DFT results

According to r2SCAN+rVV10, RbSn4S8 (C2/m) (temperature: 300 K) (remark: metallic, and in good metals electrons carry most of the heat; the lattice part leaves out scattering by electrons, so may be too high) has a lattice thermal conductivity of 2.3 W/(m K), an isotopically pure lattice thermal conductivity of 2.3 W/(m K), a lattice thermal conductivity in 100 nm grains of 1.8 W/(m K), a lattice thermal diffusivity of 1.8 mm²/s, an isochoric heat capacity of 1.29 MJ/(m³ K) and a heat capacity weighted anharmonic linewidth percent of frequency of 2.9.